Calculations on trigonal MoS<sub>3</sub>SeW [P3m1] (+1.2% uniaxial deformation along [0001]) with rev-vdW-DF2 yield a min. optical phonon freq. at Γ (imag. as negative) of 25.59 cm-1.

With DFT (PBEsol), we obtain for tetragonal Ti<sub>3</sub>Zn<sub>4</sub>Zr [P4mm] a min. optical phonon freq. at Γ (imag. as negative) of 99.10 cm-1, a phonon-induced electrical resistivity parallel to the basal plane at room temperature of 31.07 μΩ-cm, an e-ph resistivity at room temperature (I ∥ c) of 60.74 μΩ-cm and an electronic mean free path at room temperature of 4.180 nm.